Task: estimate the r2SCAN+rVV10 result for TlIrZrMg (#216).
Answer: hole mass (harmonic mean over directions) 0.476 m_e

Q: What does mBEEF give for ordered Ba₀.₇₅Ca₀.₂₅Se (#65)?
A: The hole mass (harmonic mean over directions) is 0.567 m_e.

Task: estimate the TASK result for Ga₅P₂As₂Sb (#119).
Answer: hole mass (harmonic mean over directions) 0.190 m_e

Q: What does rVV10 give for SnHgS₂ (#186)?
A: The hole mass (harmonic mean over directions) is 1.139 m_e, the shear modulus (Hill average) is 7.72 GPa, the Young's modulus (Hill average) is 21.46 GPa, the elastic constant C11 is 40.43 GPa and the elastic constant C12 is 29.63 GPa.

Task: estimate the r2SCAN result for Cd₃MgSeSTe₂ (#6).
Answer: hole mass (harmonic mean over directions) 0.305 m_e, highest zone-centre vibration of the computed cell 303.1 cm⁻¹ and energy of mixing from MgCd3Se2Te2 and MgCd3S2Te2 in the Amm2 structure 1.765 meV/atom

Q: What does MGGAC give for BiSbTe₃ (#8)?
A: The hole mass (harmonic mean over directions) is 0.210 m_e.
As measured, BiSbTe3 (R-3m) has a hole mass of 0.14 m_e (single crystal, cyclotron mass, field normal to sample surface, p-type metallic sample, Shubnikov-de Haas oscillations).

Q: What does r2SCAN give for MgZr2O5 (Cmcm) (remark: doubtful)?
A: The hole mass (harmonic mean over directions) is 1.205 m_e.

Q: What does PBEsol give for CdSr₂Se₃ (#71)?
A: The hole mass (harmonic mean over directions) is 0.541 m_e, the shear modulus (Hill average) is 23.32 GPa, the Young's modulus (Hill average) is 60.60 GPa, the Poisson's ratio (Hill average) is 0.300 and the longitudinal speed of sound in a polycrystal is 3.913 km/s.

Q: What does r2SCAN+D3(BJ)-ATM give for Al₂Si₂O₇ (#12) (remark: doubtful)?
A: The hole mass (harmonic mean over directions) is 1.927 m_e.

Q: What does PBEsol give for TlGeSbI₆ (#149)?
A: The hole mass (harmonic mean over directions) is 0.363 m_e, the shear modulus (Hill average) is 5.15 GPa, the Young's modulus (Hill average) is 13.86 GPa, the elastic constant C11 is 26.42 GPa and the elastic constant C12 is 15.10 GPa.

Q: What does PBEsol give for ScYRb₂Se₂S₂ (#10)?
A: The hole mass (harmonic mean over directions) is 0.435 m_e, the shear modulus (Hill average) is 27.49 GPa, the Young's modulus (Hill average) is 68.35 GPa, the highest zone-centre vibration of the computed cell is 270.2 cm⁻¹, the energy of mixing from Rb2YScSe4 and Rb2YScS4 in the P2/m structure is 4.791 meV/atom and the Poisson's ratio (Hill average) is 0.243.

Task: estimate the HLE17 result for CsMg₄SbBi₂ (#123).
Answer: hole mass (harmonic mean over directions) 0.392 m_e